Simulation summary

crystal; case; method; remark; result
MnP-type nickel monosilicide; boron interstitial, lowest-energy state along the hop path; DFT-PBEsol; "a rival form or path lies close; not checked against measurements"; relaxation volume 5.5 Å³
adsorbate-free Ru(0001); one impact of a neutral 5 eV H atom, arriving at 90° to the surface plane, directed at a point 0.1 Å from the highest ruthenium atom, line of approach 0.10 Å from top Ru and 1.48 Å from Ru 2.0 Å down from the top, target at 0 K, depths beneath the host's outermost atom, negative toward the vacuum; r²SCAN molecular dynamics; "one trajectory, not a mean; leaves out the loss to the electrons, which may be larger"; depth of the projectile (at 10.3 fs) -2.36 Å
amorphous InGaZnO4 (cooled at 3 K/ps); "Zn atom (bonded to 4 O; 3.40 Å from the defect) at interstitial H (charge -1; as H on metal; nearest metals Zn at 1.6 Å, Zn at 1.9 Å, In at 2.5 Å, Zn at 2.7 Å and In at 2.8 Å)"; LAK on r²SCAN geometries; "such values missed their lab check; a learned potential made the glass; usually not the lowest form at this charge; includes a lasting rearrangement of the glass"; quadrupole coupling C_Q of ⁶⁷Zn -23.3 MHz
gaseous RhH; name: rhodium monohydride; CCSD(T)//ωB97X-D3(BJ); "not checked against measurements; spin-contaminated"; "vertical electron affinity 0.94 eV; adiabatic electron affinity 0.95 eV; anion vertical detachment energy 0.94 eV"